Compound & Symmetry & Case & Functional & Remark & Result & experimental value \\
\hline
BaSi2 & P6/mmm & Au_Si, on 1 of 24 sublattice sites & r²SCAN+SOC & doubtful: the cells may differ in a second way, such as a distortion that only some of them made, so their differences needn't come from the stated change & density of states N(E) averaged over approximately EF ± 0.4 eV 0.442 states/eV per atom & - \\
MnHf6P2 & P-62m & - & PBEsol & - & average volume per atom 17.5 A^3/atom & - \\
Ca2Cu3Ge & P63/mmc & Ga substituting for Ge, 1 in 6 & HSE06 & doubtful: it includes the strain energy of another functional's geometry & ΔE_sub 0.20 eV & - \\
MoWTaP3 & P-6m2 & Nb_Ta (site 1 of 2), on 1 of 6 sublattice sites & PBEsol & - & density of states N(E) averaged over approximately EF ± 0.4 eV 0.418 states/eV per atom & - \\
AlGaNP & P3m1 & v_N[0], cell size N_atoms = 36 & LDA & - & theoretical energy gap between occupied and unoccupied states 0.000 eV & - \\
CdVI4 & C2/m & - & rVV10 & - & total magnetic moment per atom 0.50 Bohr magnetons per atom & - \\
Ta2FeO6 & C2/m & - & sX-LDA & - & maximum local spin moment 3.828 μ_B & Ta2FeO6 (P42/mnm): ordered moment 4.08 μB (for Fe) \\
ZnMn2C & R-3m & - & PBEsol & - & incompressibility 164 GPa & - \\
CaYAgAl & F-43m & - & PET-OMat-S (machine-learned potential) & - & average volume per atom 24.8 A^3/atom & - \\
WCrN2 & Cm & - & PBEsol & - & density of states N(E) averaged over approximately EF ± 0.4 eV 0.459 states/eV per atom; maximum local spin moment 2.070 μ_B & - \\
NbGaF6 & - & (001) film, about 13 Å thick (on the ordered crystal's own axes), with Br for the outermost F & PBEsol & - & theoretical Eg 2.83 eV & - \\
double perovskite MoMgBa2O6 & - & Cl_O, on 1 of 24 sublattice sites & r2SCAN & - & avg. dopant–NN distance (2 neighbors) 2.340 Å; per-atom volume change ΔV/V0 3.377 % & - \\